5-atom iridium cluster on the (111) surface of copper, most stable isomer lying flat on the surface | r²SCAN+rVV10 (remark: the program warned about an electronic state) | r_min(Ir-Ir) within the cluster: 2.39 Å | nearest-neighbour distance to surface Cu: 2.49 Å | Q_Bader of the cluster: -0.99 e | cluster-projected net spin moment, Hirshfeld scheme: 4.0 μB | cluster–support adhesion energy, E_adh (gas-phase cluster fixed in the adsorbed geometry as reference, positive for binding): 11.61 eV
an adlayer of atomic Si on Mo(110), 1.12 nm² cell | optB88-vdW//rev-vdW-DF2 | E_f per adsorbate at 16.9 nm⁻² (average, referenced to SiH₄(g) and H₂(g)): -0.63 eV
ZrO₂ (polar orthorhombic, No. 29) doped with In and Ta on 3.12% and 3.12% of the cation sites respectively, relaxed lattice parameters and positions (zero stress), one Zr₃₀InTaO₆₄ SQS, no configurational averaging | PBEsol (remark: not checked against measurements) | calculated band gap (counting any defect levels): 3.6 eV
silicon-I, gold at an interstitial site (Auᵢ), +1 charge state, 1 × 10²⁰ defects per cm³, excluding phonon scattering by free carriers | r²SCAN + T-matrix and Boltzmann transport (remark: this method missed its lab check on dopants that give free carriers; rough, as an atom is too loosely held to be harmonic) | reduction in lattice thermal conductivity at 300 K: 73 % | additional thermal resistivity at 300 K: 16 m K/kW
H_i in an m-HfO₂(001) stack with TaN(001) electrodes on both sides, located in the electrode at a distance of 3.3 Å from interface #1, areal concentration 7.5×10¹³ cm⁻² | LAK (remark: one site in one model; includes a wider rearrangement of the stack; not checked against measurements) | E_f(EF,electrode) relative to molecular H₂: 0.82 eV
a-In₂O₃, O atom (bonded to 4 In at 2.10 to 2.23 Å) (the higher in coupling of 2 such), pristine, quenched model 2 | r2SCAN (remark: such values missed their lab check; a learned potential made the glass) | oxygen-17 quadrupolar coupling C_Q: 2.33 MHz | electric field gradient asymmetry parameter: 0.62
low-density a-InGaZnO₄ (ρ = 4.75 g/cm³), O atom (bonded to 1 Ga and 2 Zn at 1.83 to 2.02 Å), pristine, quenched model 5 | HSE06 on r²SCAN geometries (remark: such values missed their lab check; a learned potential made the glass) | oxygen-17 quadrupolar coupling C_Q: 5.33 MHz
H₃PO₄-aided Si-O hydrolysis step in the aqueous etching of borosilicate glass (cluster model SiF₃-OB(OH)₂), 3 additional explicit water molecules, 1 M etchant, associative mechanism | ωB97M-V/SMD//B3LYP-D4 (remark: this method missed its lab check) | relative Gibbs energy of the pre-reactive complex (25 °C, separated reactants as zero): 19.7 kJ mol⁻¹ | free energy of the Si–O bond-forming transition state TS1 relative to the isolated reactants at 25 °C: 29.9 kJ mol⁻¹ | free-energy difference at 25 °C (first intermediate, an adduct, minus separated reactants): 19.7 kJ mol⁻¹ | relative Gibbs energy of the adduct INT2 (25 °C, separated reactants as zero): 9.6 kJ mol⁻¹ | ΔG(separated reactants → adduct IM3) at 25 °C: 41.2 kJ mol⁻¹ | ΔG(isolated reactants → Si–O cleavage TS4) at 25 °C: 43.1 kJ mol⁻¹
the gas-phase reaction Si(CH3)2(N(CH3)2)2 + Si(NH2)(OSiH3)3 → Si(CH3)2(N(CH3)2)(NHSi(OSiH3)3) + HN(CH3)2, second reactant: a molecular model of an amino group on oxide; surface modeled: silicon oxynitride | ωB97X-D3(BJ) | molar activation entropy from infinitely separated reactants along the singlet reaction path at 1 bar and 298 K: -241.3 J/(mol K) | ΔE_ZPE (singlet TS minus separated reactants): 12.9 kJ mol⁻¹
wurtzite AlN [P63mc], interstitial H, charge -1, C3v symmetry | PBEsol at r²SCAN's lattice | mean H–Al distance (defect H to 3 Al neighbours): 1.763 Å
freestanding (100)-oriented antipolar Pbca ZrO₂ thin film with a thickness of 6 cation layers, indexed with a = 10.1 Å, b = 5.3 Å, c = 5.1 Å, coverage of 2 HF per 27 Å² on each surface | one-shot HSE06 on r²SCAN+rVV10 orbitals and geometries (remark: this method missed its lab check; sensitive to the arrangement of H; the k-mesh can miss a band edge) | bulk-referenced ionization potential (average of the two surfaces): 8.79 eV
the reaction CH3CCH* → CH2CCH* + H* on W(110) | optB88-vdW//rev-vdW-DF2 (remark: the same calculation in rev-vdW-DF2 missed its lab check) | activation barrier relative to the adsorbed reactant: 0.76 eV | apparent activation energy relative to the gas-phase reactant: -3.47 eV
cubic cadmium sulfide [#216], carbon-on-sulfur substitution (CS) | DD-RSH-CAM | trap level Et − Ev (-/0): 1.68 eV | trap depth Ec − Et (-/0): 1.00 eV
CrB-type NbB [Cmcm], r2SCAN structure, axes c < a < b | HSE06 | ballistic-limit conductance per cross-sectional area, current crossing the (111) plane: 0.497 ×10¹⁵ S/m²
CHF₂CH₂CF₂⁻ + F dissociation channel of electron attachment to an isolated CF₃CH₂CHF₂ molecule, parent molecule: 1,1,1,3,3-pentafluoropropane | CCSD(T)//ωB97X-D3(BJ) (remark: not checked against measurements) | thermochemical threshold Eth(0 K): 4.12 eV
fluorinated monoclinic ZrO2(-111), with 18.0 F per nm², reaction Zr* + 4 F* + 4 Ga(NMe2)3(g) → Zr vacancy + Zr(NMe2)4(g) + 4 GaF(NMe2)2(g) at a top Zr atom (originally bonded to already come out onto the surface, 6.4 Å from its site, and has 6 F), in a rebuilt form of the surface, 1.33 nm² cell | HSE06-D3(BJ)//r²SCAN+rVV10 (remark: r2SCAN+rVV10 missed its lab check on which materials etch; the surface has many rebuilt forms, and lower ones may exist; the surface is metastable, as it has a lower form) | overall reaction energy, normalized per atom removed: 4.36 eV
gas-phase dissociative electron attachment e⁻ + SiCl3(OMe) → SiCl2(OMe)⁻ + Cl | r²SCAN-D4//ωB97X-D3(BJ) (remark: not checked against measurements) | thermochemical threshold Eth(0 K): 2.35 eV
pristine TiN(100), MoOF4 adsorbed on a full inhibitor layer of butanethiol (bound by BuSH → C4H9S* + ½ H2; 5.6 per nm²), less one molecule per cell,, at a gas pressure of 10 Pa, in a 1.78 nm² simulation cell | transition-state theory on optB88-vdW//r²SCAN+rVV10 (remark: not checked against measurements; it binds more strongly between the inhibitors; the adsorbed precursor is ionized, so this holds only at about one per cell; the reference layer relaxed to a lower form; with estimated vibrations) | common logarithm of the fraction of sites occupied by the intact molecule at equilibrium at 400 °C, disregarding reactions: -6.3
one W atom on an unsupported 1H-MoS₂ monolayer in which a single Mo is replaced with Re | RPBE on r²SCAN+rVV10 geometries (remark: not checked against measurements; a trap on the path costs more to leave) | ΔE‡ for passage through the sheet, relative to the landing site: 2.60 eV
amorphous 2:3:1 indium-gallium-zinc oxide, O atom (bonded to 2 In and 1 Ga; 3.20 Å from the defect) at an O vacancy holding one H (charge +1; as H on metal; the missing O was bonded to 1 In and 2 Ga; nearest metals Ga at 2.0 Å, In at 2.0 Å, Ga at 2.4 Å, Ga at 3.5 Å and Zn at 3.5 Å) | LAK on r²SCAN geometries (remark: such values missed their lab check; a learned potential made the glass) | oxygen-17 quadrupolar coupling C_Q: 4.69 MHz
third intermediate in the aqueous cleavage of the Si-N bond of Si(NH2)-NH at a corner of the cage Si4(NH)6, whose other corners bear H (a cluster model of silicon nitride) by F⁻, 3 further explicit waters, etchant at 1 mol/L, associative path; at this point: adduct | B3LYP-D4/C-PCM | Si–N distance to the leaving group: 2.099 Å | length of the new Si-F bond: 1.728 Å | bond angle between the newly attached and departing groups: 175 deg
Mg–Cr pair (neutral atoms, isolated), most stable electronic state found, E = 0 for the dissociated atoms | scalar-relativistic PBE0 (remark: not checked against measurements) | V(r = 0.45 Å): 830.1 eV | V(r = 0.5 Å): 606.9 eV | V(r = 0.6 Å): 352.0 eV | V(r = 0.7 Å): 223.4 eV | V(r = 0.8 Å): 148.7 eV | V(r = 0.9 Å): 98.57 eV
migration of the cyclic ligand from Ni(cyclo[C(CHCH₃)CHCHCHCH])* onto the Al/Ni-terminated NiAl(110) surface, leaving a bare Ni adatom | r²SCAN+rVV10//rev-vdW-DF2 (remark: the same calculation in rev-vdW-DF2 missed its lab check; DFT didn't follow the whole path) | activation barrier relative to the adsorbed reactant: 1.43 eV
amorphous In-Ga-Zn oxide (In:Ga:Zn = 1:3:2), Zn atom (bonded to 4 O; 3.02 Å from the defect) at an O vacancy (charge +2; the missing O was bonded to 1 In, 1 Ga and 1 Zn; nearest metals In at 2.2 Å, Ga at 2.5 Å, Zn at 2.7 Å, Zn at 3.0 Å and Ga at 3.8 Å) | r2SCAN (remark: such values missed their lab check; a learned potential made the glass; includes a lasting rearrangement of the glass) | C_Q (e²qQ/h) of ⁶⁷Zn: 39.9 MHz | electric field gradient asymmetry parameter: 0.03